Simulation summary

When an antiparallel bilayer of MoGe2N4 midway between AbBcBbA BaAcAaB and AbBcBbA CbBaBbC stacking (site order: bottom to top, uppercase = anion) is calculated with rev-vdW-DF2 (remark: not checked against measurements), the E_rel (reference: AbBcBbA BaAcAaB stacking) is 33.90 meV per unit cell and the vertical distance between the nearest atomic planes of adjacent layers is 2.998 Å.

We ran PBE0-D3(BJ)//ωB97X-D3(BJ) on the silyl-transfer reaction WOF₄ + SiHCl₃ → WO(SiCl₃)F₃ + HF in the gas phase (remark: not checked against measurements) and found that its H(products) − H(reactants) at 298 K is 120.6 kJ/mol.

We ran DFT (r2SCAN) on the 90 O atoms in non-crystalline In–Ga–Zn oxide with [In]:[Ga]:[Zn] = 5:1:6 (pristine, quenched model 6) (remark: not checked against measurements; a learned potential made the glass) and found that its atom-to-atom spread (1σ) of the initial-state O 1s shift is 0.31 eV, its initial-state min(E_B) − ⟨E_B⟩ for O 1s is -0.68 eV and its initial-state E_B,max − ⟨E_B⟩ for the O 1s level of these atoms is 0.93 eV.

When MoO2(CH3C(O)CHC(CH2)O)(acac) adsorbed on Mo(111) (acac: acetylacetonate) is calculated with rev-vdW-DF2, the r(C–H) within the adsorbate is 1.16 Å.

When diffusion of Co along the (101̄2)[12̄10] symmetric tilt GB in hcp Ru is calculated with DFT-PBEsol (remark: the same calculation in r2SCAN missed its lab check), the excess energy of Co on a substitutional site over the most favorable Co configuration there is 0.00 eV, the energy difference between the substitutional Co–vacancy pair on Ru sites and the most stable state of Co there is 1.63 eV and the relative energy of the Co interstitial or interstitialcy, referenced to the most stable Co state there is 3.31 eV.

When the etch reaction BaF2(s) + CH3OH(g) → BaF(OCH3)(g) + HF(g) of bulk BaF2 (space group Fm-3m) is calculated with ωB97M-V//r2SCAN+rVV10 (remark: only r2SCAN+rVV10 has a lab check's verdict), the overall reaction energy, normalised to the number of atoms removed is 4.89 eV.

When Hg_Al in AlN (charge +1, spin 1, about Cs symmetry, nucleus: Al with 4 N at 1.87 to 1.92 Å, 1.92 Å from the atom with the most spin) is calculated with r2SCAN on HSE06 geometries (remark: the isotropic part lacks core polarization), the isotropic ²⁷Al HFCC is -9.04 MHz and the axial part b of the aluminum-27 hyperfine interaction (A∥ = A_iso + 2b) is 0.48 MHz.

We ran DFT-PBEsol on VAl₃ (space group I4/mmm) (D0₂₂, ideal shear in the (001)[110] system, relaxed (other stresses zero)) (remark: not checked against measurements; in r2SCAN an instability sets in before the peak) and found that its engineering shear strain γ_m corresponding to the stress maximum is 24.5 %.

When the reaction SiH₃Cl* → SiH₃* + Cl* on Si-terminated PtSi(011) (axes b < a < c) precovered with 17.7 Pt per nm² (lateral cell area: 1.58 nm²) is calculated with optB88-vdW//rev-vdW-DF2 (remark: the same calculation in rev-vdW-DF2 missed its lab check on clean surfaces' barriers; the path may rise further; only an estimate, as no saddle converged; further bonds break past the saddle; the top lies below the separated reactants or products), the TS energy vs. gas-phase reactant is -0.65 eV.

When one O atom on free-standing graphene with a divacancy whose 4 rim atoms each carry one H (at the transition state for passing through) is calculated with r2SCAN+rVV10, the net spin magnetic moment μ_s is 0.00 μ_B.

We ran HSE06 ΔSCF on an added N atom (bonded to 4 Si at 1.76 to 1.96 Å; 2.3 Å into the 4H-SiC from the interface) at N on C's site with added H (charge +2; 0.5 Å into the 4H-SiC from the interface) in a stack of 4H-SiC(112̄0) with an overlayer of SiO₂ (remark: atoms' shifts narrowly missed their lab check; one small model of the interface) and found that its N 1s XPS peak position in binding energy (4H-SiC VBM at zero, calibrated to one measured peak) is 398.65 eV.

We ran r2SCAN+rVV10 on rev-vdW-DF2 geometries on an ordered monolayer of the carboxylic acid C12H25NO2 (R-COOH → RCOO* + ½ H2, R = 11-aminoundecyl) on bare Ir(111) (4.49 molecules per nm², 2 per cell) (remark: not checked against measurements; a thicker slab probably binds a little more strongly) and found that its ΔE_rxn per molecule (vs uncoated surface + gas, negative if favourable) is -1.89 eV.